Formula  Symmetry  System  Functional  Calculated band gap [eV]  experiment
ordered Mg₀.₅Cd₀.₅SnAs₂  No. 82  -  r²SCAN  0.51  -
ordered Mg₀.₅Zn₀.₅S₀.₅Se₀.₅  No. 186  at p = 4 GPa  DD-r2SCANH  3.95  -
CaFePtSi₂  No. 119  -  HSE  0.00  -
Al₃PSb₂  No. 119  (001)-plane biaxial strain: -3%  r²SCAN  1.05  -
InAl4P4As  R3m  +2% uniaxial strain along [1-100], other dimensions held  HSE  1.90  -
Mo₃SnS₆Se₂  No. 156  -  DFT-LDA  0.00  -
Ni3SnN  Pm-3m  -3% biaxial strain in the (111) plane  HISS  0.00  -
AlBAs₂  No. 160  (0001)-plane biaxial strain: +2%  PBEsol0  1.73  -
Ag2HgSnSTe3  Cm  at 2 GPa  CAM-B3LYP+SOC  2.61  -
GaAl2P2As  I-4m2  -  mBEEF  2.11  -
Zr₂Co₂BiSb  No. 115  superlattice with 1/1 periodicity  HSE  1.42  -
W₂V₂CN₃  No. 65  -  optPBE-vdW  0.00  -
LiBaP  P-6m2  -  HSE06@PBE  1.37  -
Ta2O5  Cmmm  at 6 GPa  r²SCAN  2.69  Ta2O5 (phase not stated) at ambient pressure: band gap 4.2 eV (300 K)
Nb5Al  Cmmm  -  GGA-PBEsol  0.00  -
Mg₂CoSn  No. 194  -  HSE12s  0.00  -